First-principles data

At the TASK on r²SCAN geometries level, InGaZnO4 (R3m) with Zr on 11.1% of the Zn sites (1.4×10²¹ cm⁻³) (crystal with Ga and Zn in separate layers, periodic array of neutral dopants, at the undoped r2SCAN lattice, no spin-orbit coupling) (remark: not checked against measurements) shows a center of gravity of the zirconium d level in the conduction band referenced to the valence band maximum of 5.44 eV, an energy above the valence band edge of the bottom of the conduction-band Zr d level of 5.33 eV, a highest energy of the Zr d manifold in the CB relative to the VB edge of 5.60 eV, a degree of filling of the Zr d-derived band lying in the conduction band of 0.0 % and a fraction of the conduction-band Zr d level localized on Zr of 67 %.